Simulation summary

| crystal | system | functional | remark | thermochemical threshold energy at 0 K [eV] |
|---|---|---|---|---|
| the gas-phase dissociative ionization e⁻ + Sn(dmamp) → Sn + dmamp⁺ (rearranged) + 2 e⁻ | dmamp: 1-dimethylamino-2-methyl-2-propoxo | r2SCAN-D4//ωB97X-D3(BJ) | not checked against measurements; an atom's spin-orbit lowering may be too small | 8.53 |
| gas-phase dissociative ionization e⁻ + Ta(NtBu)(OH)3 → Ta(NtBu)(OH)2 + OH⁺ + 2 e⁻ | - | ωB97M-V//ωB97X-D3(BJ) | not checked against measurements | 18.38 |
| gas-phase dissociative electron attachment e⁻ + Hdmamp → (CH3)2NCHC(CH3)2OH + H⁻ | parent molecule: 1-dimethylamino-2-methyl-2-propanol | B2GP-PLYP-D3(BJ)//ωB97X-D3(BJ) | not checked against measurements | 3.31 |
| polar dissociation of an isolated ZrF2Cl2 molecule to ZrF2Cl⁺ and Cl⁻ by electron impact | - | ωB97M-V//ωB97X-D3(BJ) | not checked against measurements | 9.32 |
| gas-phase dissociative electron attachment e⁻ + AlCp → Al + Cp⁻ | - | r2SCAN-D4//ωB97X-D3(BJ) | not checked against measurements | 2.21 |
| gas-phase dissociative electron attachment e⁻ + Zr(MeCp)(OMe) → Zr(OMe)⁻ + MeCp | - | PBE0-D3(BJ)//ωB97X-D3(BJ) | not checked against measurements | 4.05 |
| gas-phase dissociative ionization e⁻ + Ni(CNMe) → Ni + CNMe⁺ + 2 e⁻ | CNMe: methyl isocyanide | B2GP-PLYP-D3(BJ)//ωB97X-D3(BJ) | not checked against measurements; the double hybrid and the other functionals disagree | 13.88 |
| dissociative attachment (e + Lu(OH) → OH⁻ + Lu, gas phase) | - | r2SCAN-D4//ωB97X-D3(BJ) | not checked against measurements; an atom's spin-orbit lowering may be too small | 4.20 |
| gas-phase ion-pair formation e⁻ + nPrSH → CH3CH2CHSH⁺ + H⁻ + e⁻ | parent molecule: 1-propanethiol | PBE0-D3(BJ)//ωB97X-D3(BJ) | not checked against measurements | 10.02 |
| the gas-phase ion-pair formation e⁻ + BMe2(NEtMe) → BMe2⁻ + NEtMe⁺ (rearranged) + e⁻ | - | PBE0-D3(BJ)//ωB97X-D3(BJ) | not checked against measurements | 10.44 |
| Ru(CO)2 + I⁻ channel of DEA to gaseous RuI(CO)2 | - | ωB97M-V//ωB97X-D3(BJ) | not checked against measurements | -0.11 |
| dissociative ionization of gaseous Ni(PF3)2 to Ni(PF3)⁺ + PF3 + 2e⁻ by electron impact | - | ωB97M-V//ωB97X-D3(BJ) | not checked against measurements | 8.55 |